Bis(ethylcyclopentadienyl)ruthenium adsorbed on a full inhibitor layer of dichlorodimethylsilane (bound by SiMe2Cl2 + H* → SiC2H6Cl* + HCl; 2.8 per nm²), less one molecule per cell, on amorphous SiO2 with 4.1 OH per nm² (1.45 nm² cell) was studied in HSE06-D3(BJ)//r²SCAN+rVV10 (remark: not checked against measurements; one patch of a glass that a learned potential made; the slab has a lower form), where its molecular adsorption energy (negative if bound) equals -0.94 eV. Within r²SCAN-D4//ωB97X-D3(BJ), the MoHF2 + F⁺ + 2e⁻ channel in the electron ionization of gas-phase MoHF3 (remark: not checked against measurements) is found to have a thermochemical threshold energy at 0 K of 22.88 eV. Within scalar-relativistic r²SCAN, a neutral He atom interacting with a neutral Re atom in vacuum (in the lowest electronic state located) is found to have an energy of the next electron configuration found above the lowest (0.9 Å apart) of 0.10 eV, an energy of the next electron configuration found above the lowest (1 Å apart) of 0.09 eV, an energy of the next electron configuration found above the lowest (1.1 Å apart) of 0.04 eV, an energy of the next electron configuration found above the lowest (1.2 Å apart) of 0.02 eV, an energy of the next electron configuration found above the lowest (1.3 Å apart) of 0.07 eV and an energy of the next electron configuration found above the lowest (1.4 Å apart) of 0.12 eV. Within LC-ωPBE-D3(BJ)/SMD//B3LYP-D4 with no outer waters, the aqueous equilibrium [Ru(H2O)6]³⁺ + C6H4O2²⁻ ⇌ [Ru(C6H4O2)(H2O)4]⁺ + 2 H2O (ligand, in any protonation state: catecholate) (remark: the same calculation in ωB97M-V/SMD missed its lab check; the method's mean absolute error on like measurements is 8.8 log units) is found to have a log10 of the binding constant at 25 °C of 46.1. Within r2SCAN, an O atom (bonded to 2 In and 1 Zn; 3.15 Å from the defect) at an O vacancy (charge +2; the missing O was bonded to 1 In, 1 Ga and 2 Zn; nearest metals Zn at 2.3 Å, In at 2.7 Å, Zn at 2.7 Å, Ga at 2.9 Å and Ga at 3.3 Å) in amorphous In-Ga-Zn oxide (In:Ga:Zn = 3:1:2) (remark: not checked against measurements; a learned potential made the glass; without the cell's charged background, about 0.2 eV higher per unit of positive charge; with the core hole its sign may differ) is found to have an initial-state O 1s binding-energy shift (relative to its element's mean in the defect-free film) of -0.54 eV and an initial-state O 1s binding-energy shift (relative to the same atom without the defect) of 0.18 eV. Within scalar-relativistic Hartree-Fock, a neutral Sc atom interacting with a neutral Sr atom in vacuum (lowest-lying state found, measured from the free-atom dissociation limit) (remark: not checked against measurements) is found to have an interaction energy (0.6 Å apart) of 823.0 eV, an interaction energy (0.7 Å apart) of 514.2 eV, an interaction energy (0.8 Å apart) of 330.0 eV, an interaction energy (0.9 Å apart) of 214.2 eV, an interaction energy (1 Å apart) of 142.5 eV and an interaction energy (1.1 Å apart) of 96.89 eV. Within B2GP-PLYP-D3(BJ)//ωB97X-D3(BJ), the gas-phase electron–CrO2Br collision process yielding the CrOBr⁺ fragment ion, a neutral O atom and 2 free electrons (remark: not checked against measurements; spin-contaminated; a ground state's spin is unsure) is found to have a thermochemical threshold energy at 0 K of 14.66 eV. Within LAK on r²SCAN geometries, an O atom (bonded to 4 Zn; 3.64 Å from the defect) at interstitial H (charge -1; as H on metal; nearest metals Zn at 1.8 Å, In at 1.8 Å, In at 2.6 Å, In at 3.2 Å and Ga at 3.3 Å) in amorphous form of InGaZnO4 (remark: such values missed their lab check; a learned potential made the glass; usually not the lowest form at this charge; includes a lasting rearrangement of the glass) is found to have a quadrupole coupling C_Q of ¹⁷O of 2.84 MHz. Within HSE06, a Ga-site vacancy in cubic gallium phosphide (charge -2, spin 1/2, about C3v symmetry, nucleus: P with 3 Ga at 2.35 to 2.36 Å, with the most spin) is found to have a net spin on the atom (in its Voronoi cell) of 0.630 electrons, a net s spin on the atom (in its PAW sphere) of 0.029 electrons, a net p spin on the atom (in its PAW sphere) of 0.332 electrons and a net d spin on the atom (in its PAW sphere) of -0.002 electrons. Within r²SCAN-D4//ωB97X-D3(BJ), the gas-phase dissociative electron attachment e⁻ + InMe(NEtMe) → In(NEtMe) + CH3⁻ (remark: not checked against measurements) is found to have a thermochemical threshold energy at 0 K of 0.87 eV. Within HISS, a substitutional nitrogen impurity (N_O) in amorphous In-Ga-Zn-O of composition In:Ga:Zn = 1:4:1 (at an O site with original Ga–O bond lengths of 1.81, 1.93 and 1.94 Å, E_F at the CBM, referenced to ½N2 and ½O2) (remark: a learned potential made the glass; not checked against measurements, and a related check on crystals missed; one site in one model; includes a lasting rearrangement of the glass) is found to have a formation energy (charge -1) of 2.53 eV. an adsorbed Mo monomer on fully F-capped Si(111) (one F per topmost Si) was studied in PBEsol (remark: the same calculation in r2SCAN+rVV10 missed its lab check on metal adatoms; the adatom is metastable, as it's lower once it enters or rearranges the surface; functionals disagree on its spin; an idealized termination), where its adsorption energy from the free atom (negative if bound) equals -3.475 eV. Within r2SCAN, polar orthorhombic (Pca21) ZrO2 with Ce on 6.25% of the cation sites ((111) film at -3% biaxial strain, one quasi-random Zr30Ce2O64 cell, lowest unconstrained path found for polarization reversal in 32 formula units) (remark: not checked against measurements; the path passes a structure below both polar states) is found to have a switching barrier of 3.8 meV per formula unit. Ir3ZrB4 [P6_3/m, #176] (r2SCAN-relaxed structure) was studied in PBEsol + Boltzmann transport with a constant mean free path (remark: the same calculation in r2SCAN missed its lab check; so anisotropic that a polycrystal's value can lie far from the mean), where its ordinary weak-field Hall coefficient at 295 K (negative if electron-like) (field along a) equals -4.43 ×10⁻¹⁰ m³/C, its ordinary weak-field Hall coefficient at 295 K (negative if electron-like) (field along c) equals 5.22 ×10⁻¹⁰ m³/C and its ordinary weak-field Hall coefficient at 295 K (negative if electron-like) (averaged over directions) equals -1.21 ×10⁻¹⁰ m³/C. Within PBEsol, Sc-doped wurtzite GaN with Sc on 8.33% of cation sites ((0001) film, 0% biaxial strain, one Ga44Sc4N48 SQS) (remark: not checked against measurements) is found to have an electromechanical coupling kt² of 2.5 %. the gas-phase reaction BCl3(NCMe) → BCl3 + MeCN (NCMe: acetonitrile) was studied in ωB97M-V//PBE0-D3(BJ) (remark: this method missed its lab check), where its bond dissociation enthalpy at 298 K equals 30.2 kJ/mol, its Gibbs energy of reaction at 298 K and 1 bar equals -14 kJ/mol, its Gibbs energy of reaction at 500 K and 1 bar equals -46 kJ/mol and its Gibbs energy of reaction at 700 K and 1 bar equals -78 kJ/mol. Within PBEsol, silicon-alloyed rutile TiO2 containing 4 Si in place of Ti per 8 formula units (SG Cm, 1 SQS cell, unstressed, ideal-rutile axes a ≤ b) (remark: not checked against measurements; the cell is polar, so this may be a frozen ferroelectric's response; undoped rutile TiO2 comes out much too soft; includes local shifts around the defects) is found to have an ionic polarization from formal charges of 11.6 μC/cm². the dissociation of adsorbed SiH2SiH2 into 2 adsorbed SiH2 on Ru/Si-terminated CsCl-type RuSi(110) was studied in harmonic transition-state theory on r²SCAN+rVV10//rev-vdW-DF2 (remark: the same calculation in rev-vdW-DF2 missed its lab check on barriers), where its log10 of the backward rate constant in s⁻¹ (300 °C, per site at unit coverages) equals 10.3. COH_ads on platinum (111) was studied in rev-vdW-DF2, where its net Bader charge on the adsorbate equals -0.03 e, its work function change on adsorption (one adsorbate per 1.29 nm²) equals -0.37 eV and its highest harmonic wavenumber of the adsorbate equals 3548 cm-1. S-site F in 2H-molybdenum disulphide (2H polytype, at the measured lattice, charge +1, atom: Mo with 1 F at 2.21 Å and 5 S at 2.38 to 2.39 Å, 2.2 Å from the defect) was studied in HSE06 ΔSCF on r²SCAN geometries (remark: such values missed their lab check, which had only other elements), where its core-level Mo 3d binding-energy shift (relative to the perfect crystal) equals 0.74 eV. Within ωB97M-V//r²SCAN+rVV10, a full inhibitor layer of trichloro(propyl)silane (bound by Si(nPr)Cl3 + H* → SiC3H7Cl2* + HCl) on amorphous Al2O3 surface bearing 7.2 OH groups per nm² (1.11 nm² slab cell, inhibitor loading 2.7 molecules/nm²) (remark: r2SCAN+rVV10 missed its lab check on layers' densities and losses; one patch of a glass that a learned potential made; the slab has a lower form) is found to have a mean reaction energy per molecule of -1.06 eV and a reaction energy of putting back the most weakly held molecule of -0.98 eV. oxygen vacancy point defect in non-crystalline Ga2O3 (averaged over sites, E_F = CBM, ½O2 reference) was studied in HSE06 (remark: a learned potential made the glass; not checked against measurements), where its formation energy (charge +2) equals 5.08 eV and its formation energy (charge 0) equals 3.92 eV. Within scalar-relativistic Hartree-Fock, a neutral Ar atom interacting with a neutral Bi atom in vacuum (lowest-energy state found, zero impact parameter, as a function of c.m. collision energy) (remark: not checked against measurements; lacks spin-orbit coupling, which matters here) is found to have a distance of closest approach (at 1 eV) of 2.820 Å, a distance of closest approach (at 3 eV) of 2.394 Å, a distance of closest approach (at 10 eV) of 1.874 Å, a distance of closest approach (at 30 eV) of 1.532 Å and a distance of closest approach (at 100 eV) of 1.186 Å. Within PBEsol, KNbO3 in its ilmenite form (no external stress) (remark: not checked against measurements; the ilmenite-type cell's phonons weren't tested) is found to have an energy relative to the perovskite phase of 116.7 meV per formula unit.